Rb5As2Br2 (Cmce) | r2SCAN+rVV10 | Br quadrupolar coupling magnitude 11.0 MHz | highest Br NQR frequency 5.62 MHz